Computed values

According to r2SCAN, NaTaSiO5 [C2/c] has an electron effective mass m_e* at 2° from c of 0.53 m_0, an electron m* (∥ b) of 6.2 m_0 and an electron effective mass at 2° from the normal to the bc plane of 10 m_0.

According to r2SCAN, K2V8O21 [C2/m] has an electron m* (∥ b) of 0.61 m_0 and an electron effective mass along the a axis of 6.5 m_0.